Simulation summary

DFT-PBEsol gives Hf2TiNbO8 (I-4m2) (remark: doubtful: it includes the strain energy of another functional's geometry) an alloy formation enthalpy from the I41/amd parent compounds HfNbO4 and HfTiO4 of -20.04 meV atom⁻¹.